DFT results

Task: estimate the rev-vdW-DF2 result for an adlayer of atomic I on Si-terminated ZrSi2(021) (axes c < a < b) (0.92 nm² cell) (remark: not checked against measurements).
Answer: mean formation energy per adsorbate (1.1 per nm², against I2(g)) -1.90 eV, mean formation energy per adsorbate (2.2 per nm², against I2(g)) -1.87 eV, mean formation energy per adsorbate (3.3 per nm², against I2(g)) -1.76 eV, mean formation energy per adsorbate (4.4 per nm², against I2(g)) -1.66 eV, mean formation energy per adsorbate (5.5 per nm², against I2(g)) -1.59 eV and mean formation energy per adsorbate (6.6 per nm², against I2(g)) -1.51 eV

Q: What does scalar-relativistic r2SCAN give for a two-atom system of uncharged Mn and Bi in free space (lowest-energy state found, ratio of the interatomic potential to the unscreened nuclear repulsion) (remark: not checked against measurements; lacks spin-orbit coupling, which matters here)?
A: The screening function (1.6 Å apart) is 0.000865, the screening function (1.8 Å apart) is 0.000376, the screening function (2 Å apart) is 0.000105, the screening function (2.2 Å apart) is -2.88e-05 and the screening function (2.4 Å apart) is -8.66e-05.

Q: What does HSE06 ΔSCF on r2SCAN+rVV10 geometries give for an O atom (in C5H9O2; bonded to H and C; donating an H bond to O) of reacted acetylacetone (enol) (turned into C5H9O2 (with H from the slab, on Si)) on Si(100)-(2×1), with one H on each dimer atom (coverage 0.85 per nm²) (remark: other products may be lower)?
A: The core-level O 1s binding energy (from the vacuum level of the adsorbate-free surface, calibrated to one measured line) is 537.30 eV.

Q: What does r2SCAN-D4//ωB97X-D3(BJ) give for the gas-phase dissociative ionization e⁻ + Ru(CO)3(CNMe) → Ru(CO)3 + CNMe⁺ + 2 e⁻ (CNMe: methyl isocyanide) (remark: not checked against measurements)?
A: The thermochemical threshold energy at 0 K is 13.20 eV.

Task: estimate the PBEsol ΔSCF on HSE06 geometries result for an In atom (bonded to 5 O at 2.07 to 2.21 Å; 2.6 Å from the defect's centre; 4.5 Å into the amorphous InGaZnO4 from the interface) at an O vacancy (charge +2; 5.2 Å into the amorphous InGaZnO4 from the interface) in a stack of a-HfO₂/a-InGaZnO₄ stack (remark: atoms' shifts narrowly missed their lab check; one small model of the interface; includes a wider rearrangement of the stack; atoms move off their sites).
Answer: core-level In 3d binding-energy shift (relative to the mean line inside the amorphous InGaZnO4 without the defect) 0.30 eV, initial-state part of the In 3d shift (relative to the mean line inside the amorphous InGaZnO4 without the defect) 0.34 eV and final-state (screening) part of the In 3d shift (relative to the mean line inside the amorphous InGaZnO4 without the defect) -0.04 eV

Q: What does r2SCAN on r2SCAN+rVV10 geometries give for a surface Ru atom (bonded to 6 Al and 4 Ru, and to 2 C and Ru of the adsorbate; 0.3 Å above the adsorbate-free surface's top heavy atom; one of 2 alike) beside intact adsorbed (2,4-dimethylpentadienyl)(ethylcyclopentadienyl)ruthenium on pristine RuAl(110) (adsorption density 1.00 nm⁻²) (remark: partly dissociated, with a bond stretched by over 18%)?
A: The Bader charge of Ru (ground state) is -1.12 e, the Bader charge of Ru (with the core hole, counting its charge) is -1.09 e and the range of the initial-state Ru 3d5/2 shifts over the like atoms (highest less lowest) is 0.09 eV.

Q: What does DFT-PBEsol give for the noncentrosymmetric orthorhombic Pca2₁ polymorph of ZrO₂ (biaxial strain +3% in the (001) film plane, domain-wall-free polarization switching through the t-phase) (remark: not checked against measurements; the tetragonal structure is no minimum here, so the path may pass by others)?
A: The spontaneous polarization (half the charge switched along c) is 41.4 μC/cm².

Task: estimate the hybrid DFT (HSE06) result for gold at an interstitial site in 4H-SiC [P6₃mc] (total spin moment of 1 μB in the 0 charge state and 0 μB in the -1 charge state, with a metastable structure in the 0 charge state) (remark: one charge is never the lowest (negative U)).
Answer: transition level above valence band (0/-1) 2.16 eV and transition level below conduction band (0/-1) 0.98 eV

Task: estimate the CCSD(T)//ωB97X-D3(BJ) result for the electron-induced loss of a singly charged fluorine cation from gas-phase CHFBr₂ leaving neutral CHBr₂ and 2 free electrons.
Answer: thermochemical threshold energy at 0 K 21.89 eV

Q: What does ωB97M(2) with measured sublimation enthalpies give for the reaction of Mo(PF₃)₆ gas with 6 H₂O₂ gas to form solid molybdenum, 6 POF₃(g) and 6 H₂O(g) (remark: the same calculation in ωB97M-V missed its lab check)?
A: The reaction enthalpy at 298 K is -21.61 eV.

Task: estimate the rev-vdW-DF2 result for AlI adsorbed on Al-terminated Al3Ti(110).
Answer: shortest bond from adsorbate Al to surface Ti 2.53 Å, shortest bond from adsorbate Al to surface Al 2.90 Å and Al-I bond length within the adsorbate 2.50 Å

Q: What does ωB97M-V//ωB97X-D3(BJ) give for the gas-phase dissociative electron attachment e⁻ + Ga(allyl)Me2 → Ga(allyl)Me⁻ + CH3 (remark: not checked against measurements)?
A: The thermochemical threshold energy at 0 K is 1.88 eV.

Q: What does rev-vdW-DF2 give for Ti in place of one Sc atom in the top plane of the Sc-terminated ScSi(010) surface (axes c < a < b)?
A: The height of Ti above the clean surface's top atoms is -0.24 Å, the displacement of Ti from the lattice site is 0.24 Å, the distance from Ti to the nearest Si is 2.66 Å, the distance from Ti to the nearest Sc is 3.01 Å, the Bader charge of Ti is 1.02 e and the largest displacement of a host atom is 0.06 Å.

Task: estimate the r2SCAN + Boltzmann transport with a constant mean free path result for Ba5Ga5Sn [P-6m2] (r2SCAN structure) (remark: this method missed its lab check; may not be converged).
Answer: ordinary weak-field Hall coefficient at 295 K (negative if electron-like) (field along a) 15.0 ×10⁻¹⁰ m³/C, ordinary weak-field Hall coefficient at 295 K (negative if electron-like) (field along c) -3.54 ×10⁻¹⁰ m³/C and ordinary weak-field Hall coefficient at 295 K (negative if electron-like) (averaged over directions) 8.80 ×10⁻¹⁰ m³/C

Q: What does rev-vdW-DF2 give for the Ti(NH)Cl₂* + H* → Ti(NH)Cl* + HCl* step on the (100) surface of TiN with mixed N/Ti termination (remark: this method missed its lab check; the path may rise further; a much lower path may exist; only an estimate, as no saddle converged; a reactant or product has no intact minimum)?
A: The activation barrier from the separately adsorbed reactants is 2.53 eV.

Q: What does PBE0-D3(BJ)//ωB97X-D3(BJ) give for gaseous MeCp⁺ (triplet, cation of: methylcyclopentadienyl radical) (remark: the singlet is spin-contaminated, so the true gap may differ much; a ground state's spin is unsure)?
A: The electronic energy of the singlet relative to the triplet is 0.07 eV.